First-principles data

- BP0.375N0.625 (space group P63/mmc, #194), randomly mixed alloy: HSE (remark: The cell didn't keep the structure that is given, since its atoms moved up to 1.5 Å from their sites, the atoms of one kind of site moved 0.48 Å together and it was strained by 20%, so its values are those of a distorted form) calculated E_gap 2.91 eV
- InTeCl (space group P21/c, #14), (110) slab, outermost layer Cl, subsurface TeCl, from the bulk band edges: r2SCAN+rVV10 CBM depth below vacuum 4.61 eV